gas-phase reaction Pd(CO)3 → Pd(CO)2 + CO / a collision-limit estimate on r2SCAN-D4//PBE0-D3(BJ) (remark: not checked against measurements) / log10 of an upper bound on the high-pressure rate constant in s⁻¹ (200 °C): 7.2 / log10 of an upper bound on the high-pressure rate constant in s⁻¹ (300 °C): 9.0 / log10 of an upper bound on the high-pressure rate constant in s⁻¹ (400 °C): 10.3
amorphous In-Ga-Zn oxide (In:Ga:Zn = 4:1:1), Ga atom (with a share of the trapped electrons; neighbours O at 1.84, 1.89 and 1.97 Å; nearest metal In at 2.71 Å; 2.24 Å from the defect) at an O vacancy holding one H (charge -1; as H on metal; the missing O was bonded to 2 In and 2 Ga; nearest metals Ga at 1.8 Å, Ga at 2.2 Å, In at 2.3 Å, In at 2.3 Å and Ga at 3.4 Å) / r²SCAN (remark: not checked against measurements; a learned potential made the glass; the structure isn't a minimum in HSE06; it may ionize in a larger cell; metals trap two of the electrons, and in HSE06 such forms are almost never as stable as charge +1; without the cell's charged background, about 0.2 eV higher per unit of positive charge; with the core hole its sign may differ) / initial-state Ga 1s binding-energy shift (relative to its element's mean in the defect-free film): 0.58 eV / initial-state Ga 1s binding-energy shift (relative to the same atom without the defect): 0.34 eV
bare m-ZrO2(001) with adsorbed AlCl3, coverage 0.93 per nm², reacted: split into AlCl2 (on O and Zr) and Cl (on Zr), 1 Al-Cl bond opened / r2SCAN+rVV10 (remark: not checked against measurements; counts from the monomer, though the vapour can be largely dimers; the surface is metastable, as it has a lower form; other products may be lower) / reactive adsorption energy from the gas (negative if exothermic): -4.98 eV
wurtzite BeO, In replacing Be, charge +1, defect conc. 1E20 cm-3, w/o free-carrier scattering / r2SCAN + T-matrix and Boltzmann transport (remark: this method missed its lab check on dopants that give free carriers; the defect's scattering is probably a little low) / mean phonon-defect scattering rate from the force-constant change alone (3 THz): 1.4 ns⁻¹ / mean phonon-defect scattering rate from the force-constant change alone (4 THz): 5.9 ns⁻¹ / mean phonon-defect scattering rate from the force-constant change alone (6 THz): 70 ns⁻¹ / mean phonon-defect scattering rate from the force-constant change alone (8 THz): 220 ns⁻¹ / mean phonon-defect scattering rate from the force-constant change alone (12 THz): 96 ns⁻¹ / mean phonon-defect scattering rate from the force-constant change alone (16 THz): 82 ns⁻¹
O_Ti defect 3.8 Å beneath the Si/Ti-terminated (0001) surface of Ti5Si3, structural relaxation displaces oxygen from the site / rev-vdW-DF2 / height of O above the clean surface's top atoms: -4.46 Å / displacement of O from the lattice site: 1.38 Å / distance from O to the nearest Si: 1.76 Å / distance from O to the nearest Ti: 2.04 Å / Bader charge of O: -1.46 e / largest displacement of a host atom: 0.30 Å
polar orthorhombic (Pca21) ZrO2 with Mg on 3.12% of the cation sites and compensating vacancies on 1.56% of the O sites, (001) film at 0% biaxial strain, one quasi-random Zr31MgO63 cell, single domain, axis 1 the long one and 3 along the polarization as counted from fluorite / DFT-LDA (remark: not checked against measurements) / elastic constant C44: 80 GPa / elastic constant C55: 84 GPa / elastic constant C66: 119 GPa
a-InGaZnO4 (low density, 5.24 g/cc), In atom (bonded to 5 O; 2.59 Å from the defect) at interstitial H (charge -1; as a hydroxyl; nearest metals Zn at 2.5 Å, In at 2.5 Å, In at 2.6 Å, Zn at 2.6 Å and In at 3.6 Å) / r²SCAN (remark: not checked against measurements; a learned potential made the glass; metals trap two of the electrons, and in HSE06 such forms are almost never as stable as charge +1; includes a lasting rearrangement of the glass; without the cell's charged background, about 0.2 eV higher per unit of positive charge; with the core hole its sign may differ) / initial-state In 1s binding-energy shift (relative to its element's mean in the defect-free film): 0.19 eV / initial-state In 1s binding-energy shift (relative to the same atom without the defect): 0.22 eV
clean Ir(111) surface after uptake of 3.9 F atoms/nm², removal of one surface atom as IrF(g), 0.76 nm² surface cell / r2SCAN+rVV10 (remark: not checked against measurements; an upper bound) / removal energy (at the easiest site found, with any ligands taken from the surface): 8.33 eV
3-layer stack of GaSe in AbbA BccB AbbA stacking, sites labeled bottom to top, uppercase for anions and lowercase for cations / optB86b-vdW (remark: not checked against measurements) / spacing between the facing atomic planes of layers 1 and 2 (from the bottom): 3.218 Å / spacing between the facing atomic planes of layers 2 and 3 (from the bottom): 3.218 Å
Al2Cu in I4/mcm, Mo_Al + O_i defect complex, θ phase structure, 96-site supercell, 2.24 Å apart, sharing no host neighbours, O beside 3 Al / r²SCAN (remark: not checked against measurements; the interaction reaches far, so further shells and periodic images may matter) / binding energy (positive if they attract): -0.744 eV
gaseous Ga(acnac)3, acnac: 4-methylamino-3-penten-2-onato / PBE0-D3(BJ) / shortest Ga-N distance (centre to ligand): 2.035 Å / longest Ga-N distance (centre to ligand): 2.049 Å / shortest Ga-O distance (centre to ligand): 1.971 Å / longest Ga-O distance (centre to ligand): 1.994 Å / intrinsic atomic orbital charge on the central Ga: 1.02 e / Bader charge on the central Ga: 1.97 e
Ge-I, complex of B at a substitutional site and the vacancy, at the measured lattice, charge 0, spin 1/2, about Cs symmetry, nucleus: Ge with 3 Ge at 2.45 to 2.47 Å, with the most spin / PBEsol on HSE06 geometries (remark: sensitive to the k-mesh; rough, as it's sensitive to the k-mesh; the isotropic part lacks core polarization) / isotropic ⁷³Ge hyperfine coupling a: -135 MHz / axial ⁷³Ge hyperfine coupling b (A∥ = a + 2b): -12.9 MHz
breakdown of W(C2H5)F2 already adsorbed on tungsten (110) into WF2* and C2H5* / RPBE//rev-vdW-DF2 (remark: this method puts whole depositions too far uphill) / reaction energy (each species adsorbed separately): -0.12 eV
the aqueous cleavage of the Si-H bond of SiH(SiH3)2-H (a cluster model of silicon) by HF2⁻, 3 further explicit waters, etchant at 1 mol/L, associative path / DLPNO-CCSD(T)/CBS//B3LYP-D4 plus ωB97M-V/SMD solvation (remark: this method missed its lab check; the change with temperature is unreliable) / log10 of the Eyring rate per bond in s⁻¹ (80 °C, 1 mol/L of etchant): -1.4
N2O/Co(0001), clean surface, coverage 1.19 per nm², reacted: split into N2 (on Co) and O (on Co), 1 N-O bond opened / vdW-DF2 (remark: the same calculation in r2SCAN+rVV10 missed its lab check; other products may be lower) / reactive adsorption energy from the gas (negative if exothermic): -3.58 eV
α-cristobalite SiO2(101) with 4.9 single silanols per nm², C atom (in C16H41N4Nb; bonded to 2 H, N and C; C-N 1.46 Å, C-C 1.53 Å; one of 5 alike) of reacted Nb(NtBu)(NEt2)3 (turned into C16H41N4Nb (with H2 from the slab, on O)), coverage 0.61 per nm² / PBEsol ΔSCF on r2SCAN+rVV10 geometries (remark: its lab check passed, but had no case like this; other products may be lower) / core-level C 1s binding energy (from the vacuum level of the adsorbate-free surface, calibrated to one measured line): 291.53 eV